Calculated properties

1. Ga₃Al₃In₂As₈ (C2): vdW-DF-C09 hole eff. mass (directional harmonic avg.) 0.120 m0
2. Sn₂GePb (P3m1): PBEsol electronic density of states near the Fermi level (within about 0.2 eV) 0.237 states/eV per atom, mean Fermi speed 4.080 10⁵ m/s
3. CrB-type vanadium monoboride, (001)-oriented surface, 5.9 Å thick film: PBE electronic density of states near the Fermi level (within about 0.2 eV) 0.501 states/eV per atom
4. MoTaSSe₃ (P3m1), arsenic at the selenium position (site 2 of 3), 8.33% As doping, +1% biaxial strain in the (0001) plane: PBE+SOC electronic density of states near the Fermi level (within about 0.4 eV) 0.390 states/eV per atom
5. SnPbCs₂I₅Br (Pmmm): SevenNet-l3i5 (machine-learned potential) (remark: doubtful: the cell and its end members may not have kept one structure) mixing enthalpy with respect to P4/mmm Cs₂PbSnBr₆ and P4/mmm Cs₂PbSnI₆ 12.06 meV atom⁻¹
6. Zn₃MgCd₂O₆ (Cm): PBE mass per unit volume 5.442 g/cm³, nearest-neighbor distance averaged over all atoms 2.030 angstrom, lattice parameter a 12.50 angstrom, cell length b 3.391 angstrom, lattice constant c 8.031 angstrom, lattice angle β of the conventional cell 104.0 degrees
7. rock-salt ytterbium monosulfide, (001)-oriented surface, 11.3 Å thick film: r2SCAN (remark: doubtful) theoretical energy gap 0.00 eV; vs measured: bulk YbS (Fm-3m): band gap = 1.0 eV (approximate value)
8. AlIn₅Te₆, 2D sheet: AM05 (remark: doubtful) VBM depth below vacuum 5.18 eV
9. TiV₂HfO₈ (Pm): MACE-MPA-0 (machine-learned potential) modulus of rigidity (Hill average) 22.56 GPa, E_VRH 61.66 GPa, maximum phonon frequency at Γ (simulation cell) 868.8 1/cm, Voigt-Reuss-Hill Poisson ratio ν_VRH 0.367, aggregate compressional wave velocity V_P 5.522 km/s, shear sound speed (polycrystalline) 2.532 km/s
10. Al₃YN₄ (C2/m), (100)-oriented surface, 9.9 Å thick film: HSE06@PBE electron affinity χ 2.32 eV
11. Zn₂CdS₂Se (P3m1), (11-20)-oriented surface, 3.9 Å thick film: vdW-DF (remark: doubtful: it includes the strain energy of another functional's geometry) specific surface energy 0.33 J/m2
12. PbCs₂O₃ (Cmc2₁), antimony at the lead position, 1 out of 6: PET-OMat-S (machine-learned potential) substitution energy -2.27 eV